First-principles data

* Li2SrTiS4 (I-42m, No. 121): r²SCAN E above hull 38 meV/atom, E$_{coh}$ 4.42 eV per atom, theoretical density 2.67 g/cm³
* BiAsO$_4$ (P2$_1$/c, #14): r²SCAN ⟨q$_{Bader}$⟩(Bi) 2.13 e, ⟨q$_{Bader}$⟩(As) 2.81 e, ⟨q$_{Bader}$⟩(O) -1.23 e